Calculated properties

r²SCAN+SOC predicts that the neutral lutetium self-interstitial in LuPt2Si2 (P4/nmm, #129) (30-atom simulation cell, with respect to the elemental phases) (remark: doubtful: it includes the strain energy of another functional's geometry) has a formation enthalpy of 2.93 eV.
PBEsol predicts that a neutral missing oxygen atom (site 3 of 4) in O8SnV3 (P2, #3) (24-atom simulation cell, with respect to the elemental phases) has a formation enthalpy of 4.45 eV.
r²SCAN predicts that a neutral missing platinum atom (7-fold site) in CaPdPt8Sr2 (C2/m, #12) (36-atom simulation cell, with respect to the elemental phases) has a formation enthalpy of 1.82 eV.
LDA gives a neutral cobalt-on-zinc antisite (next to 8 Ti and 6 Zn) in CoTi4Zn3 (P4/mmm, #123) (32-atom simulation cell, with respect to the elemental phases) (remark: doubtful: it includes the strain energy of another functional's geometry) a formation enthalpy of 0.11 eV.
OFR2 predicts that the neutral fluorine self-interstitial in F3PdTl (Pm-3m, #221) (40-atom simulation cell, with respect to the elemental phases) (remark: doubtful: it includes the strain energy of another functional's geometry) has a formation enthalpy of -0.85 eV.
r²SCAN+rVV10 predicts that a neutral missing tin atom in Co2MnSn (P4/mmm, #123) (32-atom simulation cell, with respect to the elemental phases) has a formation enthalpy of 3.03 eV.
PET-OMAD-S (machine-learned potential) gives a neutral Ti-on-V antisite (site 2 of 2) in V2Ti2MoC5 (R3m) (40-atom cell, from the pure elements) a formation enthalpy of -0.80 eV.
r²SCAN+SOC gives a neutral missing rhodium atom in AgRh2Zn3 (P4/mmm, #123) (24-atom simulation cell, with respect to the elemental phases) a formation enthalpy of 1.15 eV.
PBEsol predicts that a neutral missing gallium atom in AlGaPSb (P2/m, #10) (32-atom simulation cell, with respect to the elemental phases) has a formation enthalpy of 0.64 eV.
PET-MAD-S 1.6 (machine-learned potential) gives a neutral missing tellurium atom (site 1 of 6) in CdHg5Te6 (P1, #1) (24-atom simulation cell, with respect to the elemental phases) a formation enthalpy of 1.48 eV.
MACE-MPA-0 (machine-learned potential) gives a neutral aluminum-on-titanium antisite in Al5Ti2Zr (C2/m, #12) (32-atom simulation cell, with respect to the elemental phases) a formation enthalpy of 0.30 eV.
HSE06 predicts that a neutral As vacancy in BaNbAs (P4/nmm) (48-atom cell, from the pure elements) (remark: doubtful: it includes the strain energy of another functional's geometry) has a formation enthalpy of 4.88 eV.
r²SCAN gives the neutral oxygen interstitial in Al3Ga5N4P4 (R3m, #160) (48-atom simulation cell, with respect to the elemental phases) a formation enthalpy of -2.31 eV.
SevenNet-l3i5 (machine-learned potential) predicts that a neutral missing manganese atom (next to 4 Nb and 4 Ti) in Mn3NbTi2 (P4/mmm, #123) (24-atom simulation cell, with respect to the elemental phases) has a formation enthalpy of 1.87 eV.
r²SCAN+D3(BJ) predicts that a neutral missing aluminum atom (site 3 of 3) in Al3B5N5P3 (Cm, #8) (32-atom simulation cell, with respect to the elemental phases) has a formation enthalpy of 5.73 eV.
MACE-MPA-0 (machine-learned potential) gives a neutral manganese-on-cobalt antisite (next to 4 B, 7 Co and 4 Mn) in B2Co3Mn (Fmm2, #42) (36-atom simulation cell, with respect to the elemental phases) a formation enthalpy of -0.28 eV.
r²SCAN+D3(BJ)-ATM predicts that a neutral missing barium atom (11-fold site) in Ba2S4V (P2_1/m, #11) (28-atom simulation cell, with respect to the elemental phases) (remark: doubtful: it includes the strain energy of another functional's geometry) has a formation enthalpy of 4.93 eV.
LDA predicts that the neutral hydrogen interstitial in ordered In0.75Al0.25P (R-3m, #166) (32-atom simulation cell, with respect to the elemental phases) (remark: doubtful: it includes the strain energy of another functional's geometry) has a formation enthalpy of -0.07 eV.
r²SCAN+SOC gives a neutral In vacancy in LaPd3In2 (P63/mmc) (36-atom cell, from the pure elements) a formation enthalpy of 1.98 eV.
r²SCAN predicts that a neutral missing tellurium atom (site 2 of 7) in ordered ZnSe0.125Te0.875 (P3m1, #156) (48-atom simulation cell, with respect to the elemental phases) has a formation enthalpy of 3.41 eV.
r²SCAN+rVV10 predicts that a neutral yttrium-on-manganese antisite in Co4MnY (F-43m, #216) (24-atom simulation cell, with respect to the elemental phases) has a formation enthalpy of 0.19 eV.
PBEsol gives the neutral carbon self-interstitial in CHf2In MAX phase (32-atom simulation cell, with respect to the elemental phases) a formation enthalpy of 2.56 eV.
mBEEF gives a neutral missing mercury atom (site 4 of 5) in Be2Hg5Te7 (Cm, #8) (42-atom simulation cell, with respect to the elemental phases) (remark: doubtful: it includes the strain energy of another functional's geometry) a formation enthalpy of 1.50 eV.
HSE06 predicts that a neutral missing manganese atom in Cu2MnS4Si (Pmn2_1, #31) (32-atom simulation cell, with respect to the elemental phases) (remark: doubtful: it includes the strain energy of another functional's geometry) has a formation enthalpy of 3.93 eV.
HSE06 gives a neutral missing molybdenum atom in Ir2MoRu4W (Amm2, #38) (32-atom simulation cell, with respect to the elemental phases) (remark: doubtful: it includes the strain energy of another functional's geometry) a formation enthalpy of 4.93 eV.
MS0 predicts that a neutral missing bismuth atom (site 2 of 2) in Bi2CsMg2Rb (P4mm, #99) (48-atom simulation cell, with respect to the elemental phases) (remark: doubtful: it includes the strain energy of another functional's geometry) has a formation enthalpy of 2.92 eV.
r²SCAN gives a neutral B interstitial in Sc2HfIr2 (P-3m1) (45-atom cell, from the pure elements) a formation enthalpy of 1.13 eV.
LDA gives a neutral missing arsenic atom (next to 4 Al) in Al5As2InN4 (R3, #146) (48-atom simulation cell, with respect to the elemental phases) (remark: doubtful: it includes the strain energy of another functional's geometry) a formation enthalpy of 2.83 eV.
r²SCAN+rVV10 gives a neutral Zn vacancy in LaZnF5 (C2/c) (28-atom cell, from the pure elements) (remark: doubtful: it includes the strain energy of another functional's geometry) a formation enthalpy of 9.26 eV.
HSE06 predicts that a neutral missing copper atom in AuBa2CuO4 (P4/mmm, #123) (32-atom simulation cell, with respect to the elemental phases) (remark: doubtful: it includes the strain energy of another functional's geometry) has a formation enthalpy of 3.24 eV.
MACE-MPA-0 (machine-learned potential) gives a neutral missing nitrogen atom (site 2 of 2) in Ca3CrN3 (Cmcm, #63) (28-atom simulation cell, with respect to the elemental phases) a formation enthalpy of 2.98 eV.
r²SCAN gives a neutral missing lead atom (site 1 of 2) in CaPb4S5 (Immm, #71) (30-atom simulation cell, with respect to the elemental phases) a formation enthalpy of 2.73 eV.